* Sr2Pd in I4/mmm: AM05 (remark: without LO-TO splitting) top optical phonon 135 cm-1
* Ca3SeC3 in P-6m2: B3LYP theoretical band gap 2.4 eV
* Zr2VB4 in Immm, (001) plane strained biaxially by +2.4%: r2SCAN meta-GGA volume 11 Å³/atom
* Cs2SrSn2Se2S2 in C2/m: GGA-PBEsol (remark: doubtful: the cell and its end members may not have kept one structure) energy of mixing from Cs2SrSn2Se4 and Cs2SrSn2S4 in the C2/m structure -0.356 meV/atom
* NbMo3Al4 in Pm: r2SCAN+rVV10 volume 15 Å³/atom
* Tl3TaS4 in I-43m: DFT-LDA energy of formation -0.8 eV/atom
* AlIn3P2AsSb in P1, uniaxial strain ε = -1% along [010]: r2SCAN meta-GGA volume 27 Å³/atom
* MgCd2S3 in Cmc2_1: GGA-PBEsol lowest optical phonon at the zone centre (negative if imaginary) 46.80 cm⁻¹, mean electronic relative permittivity 5.341, long-wavelength refractive index (mean over directions) 2.311
* Mg6Zr2NbPb3 in C2/m: r2SCAN+rVV10 volume 21 Å³/atom
* Mg3ZnAg2 in P4/mmm: HSE06 hybrid DFT lowest optical phonon at the zone centre (negative if imaginary) 76.12 cm⁻¹
* wurtzite-derived Mg2PN3, (100) plane strained biaxially by +1%: GGA-PBEsol lowest optical phonon at the zone centre (negative if imaginary) 224.2 cm⁻¹, mean electronic relative permittivity 4.316, long-wavelength refractive index (mean over directions) 2.077
* KNa2Au3SbP in R3m: PET-OMAD-S (machine-learned potential) bulk modulus 31 GPa
* V4Se4Br3Cl in Cm: rVV10 (remark: doubtful) hole mass (harmonic mean over directions) 1.736 m_e
* Mg3CdO4 in R-3m: PBEsol+D3(BJ)+U mean electron mass 0.35 m_e
* ZrNbN2 in Pmma: r2SCAN meta-GGA density 7.773 g/cm³, mean distance to the nearest neighbour 2.249 Å, lattice constant a 5.529 Å, lattice constant b 3.075 Å, lattice constant c 5.331 Å, mean distance from the Nb site to its 6 nearest neighbours 2.251 Å
* GeHfO3 in P2_1/m: GGA-PBEsol shear modulus (Hill average) 51.14 GPa, Young's modulus (Hill average) 130.2 GPa, Poisson's ratio (Hill average) 0.273, longitudinal speed of sound in a polycrystal 4.676 km/s, transverse speed of sound in a polycrystal 2.612 km/s
* La5P4As in Immm: MS0 volume 28 Å³/atom
* Ti2MoAl5 in I4/mmm: GGA-PBEsol volume 15 Å³/atom
* Co3Si in Pm-3m, +1.5% biaxial strain parallel to (111), zero out-of-plane strain: r2SCAN meta-GGA (remark: doubtful: the run may have ended in a false, metastable or unconverged electronic or spin state) density of states within about 0.2 eV of the Fermi level 1.004 states/eV per atom, mean Fermi velocity 2.602 10⁵ m/s, spin polarisation near the Fermi level -41.46 %, largest spin moment on one atom 1.483 μB, energy relative to the unstrained cell 48.07 meV/atom, mean in-plane stress, positive in tension 6.892 GPa
* Zr2CrN in R-3m: WC density of states within about 0.2 eV of the Fermi level 1.115 states/eV per atom, mean Fermi velocity 2.325 10⁵ m/s, spin polarisation near the Fermi level -12.79 %, largest spin moment on one atom 3.214 μB
* Sr2IrPdN2 in Pmmm: HSE06 hybrid DFT (remark: doubtful: it includes the strain energy of another functional's geometry) energy of formation -0.5 eV/atom
* Si3Ge3N8 in R-3m: GGA-PBEsol energy of formation -0.5 eV/atom
* TiWAl in Cmcm, in the VWAl lattice: r2SCAN meta-GGA electron-phonon coupling constant λ 0.706, electrons' mean free path at 300 K 3.499 nm
* TiRh2 in Cmmm, (001) plane strained biaxially by -0.5%: BLYP density of states within about 0.2 eV of the Fermi level 0.753 states/eV per atom, energy relative to the unstrained cell 0.605 meV/atom, mean in-plane stress, positive in tension -1.402 GPa
* MgZrPtAg in F-43m: SevenNet-0 (machine-learned potential) longitudinal speed of sound in a polycrystal 3.979 km/s, transverse speed of sound in a polycrystal 1.499 km/s, elastic Debye temperature 192.1 K
* InSnSb in P3m1, uniaxial strain ε = -1.5% along [0001]: SevenNet-0 (machine-learned potential) lowest optical phonon at the zone centre (negative if imaginary) 64.47 cm⁻¹
* Y2C in P6_3/mmc: MACE-MPA-0 (machine-learned potential) energy of formation -0.3 eV/atom
* Ca2Co3Pt in R-3m: MACE-MPA-0 (machine-learned potential) (remark: without LO-TO splitting) top optical phonon 203 cm-1
* TaMoCuPt in Pmmm: GGA-PBEsol volume 15 Å³/atom
* CuZn3Te4 in P-43m: r2SCAN+SOC theoretical band gap 0.0 eV
* MgZnO2 in P3m1: r2SCAN meta-GGA volume 12 Å³/atom
* L12 FePt3 in Pm-3m, uniaxial strain ε = +1.5% along [110]: GGA-PBEsol (remark: not the ground state) lowest optical phonon at the zone centre (negative if imaginary) 101.3 cm⁻¹